* Co2NiCu2 (C2/m), +1% uniaxial strain along [010]: r2SCAN meta-GGA net magnetization 0.87 μ_B/atom
* Co2PtNiSi4 (No. 38): DFT (PBEsol) net magnetization 0.07 μ_B/atom